{"formula": "amorphous InGaZnO4 (cooled at 270 K/ps)", "case": "O atom (bonded to 3 Ga; 3.94 Å from the defect) at interstitial H (charge -1; as a hydroxyl; nearest metals In at 2.6 Å, In at 2.7 Å, Ga at 2.8 Å, In at 2.8 Å and In at 3.0 Å)", "xc": "r2SCAN", "remark": "such values missed their lab check; a learned potential made the glass; metals trap two of the electrons, and in HSE06 such forms are almost never as stable as charge +1; includes a lasting rearrangement of the glass", "C_Q(¹⁷O) [MHz]": 5.58, "electric-field-gradient (EFG) asymmetry η": 0.36}